DFT results

At the DFT-r2SCAN level, La2PtCuAu (P21/m) shows a Fermi-level density of states of 0.64 per eV per atom.

At the DFT-r2SCAN level, Ba3SrPd8 (R3m) shows a Fermi-level density of states of 0.28 per eV per atom.